Within r²SCAN, non-crystalline Al0.67La0.33O0.78N0.48 (remark: a learned potential made the glass) is found to have a static dielectric constant ε0 of 16.7.
non-crystalline In2O3-Ga2O3-GeO2 (molar ratio 46.3:38.9:14.8) was studied in r²SCAN with HSE06's shift (remark: a learned potential made the glass), where its n(633 nm) equals 2.005.
Within r²SCAN, non-crystalline ZnO-Al2O3-In2O3 (molar ratio 78:18.9:3) (remark: a learned potential made the glass) is found to have a static dielectric constant ε0 of 10.7.
non-crystalline SiO2-Na2O-MgO (molar ratio 76.5:17.6:5.9) was studied in r²SCAN+rVV10 (remark: a learned potential made the glass), where its density equals 2.342 g/cm³, its modulus of elasticity in tension equals 56.2 GPa, its mean cation coordination number equals 4.41, its mean bond distance equals 1.933 angstrom and its E_form equals -2.82 eV per atom.
Within r²SCAN with HSE06's shift, amorphous Si78Al22 oxynitride with 55% N (remark: a learned potential made the glass) is found to have a computed optical gap E_opt from Tauc extrapolation of 5.08 eV and a n(633 nm) of 1.831.
Within r²SCAN, a-Fe57Co25B18 (remark: a learned potential made the glass) is found to have a density of 7.674 g/cm³, a mean coordination number ⟨r⟩ of 12.4, a mean bond distance of 2.464 angstrom and an E_form of 0.0188 eV per atom.
amorphous Sn57Zn20Ga14Al9 oxide was studied in r²SCAN with HSE06's shift (remark: a learned potential made the glass), where its n(633 nm) equals 2.006.
Within r²SCAN+rVV10, non-crystalline SiO2-B2O3-BaO (molar ratio 60.2:20.5:19.3) (remark: a learned potential made the glass) is found to have a density of 2.919 g/cm³, a modulus of elasticity in tension of 49.6 GPa, a mean cation coordination number of 4.25, a mean bond distance of 1.902 angstrom and an E_form of -2.90 eV per atom.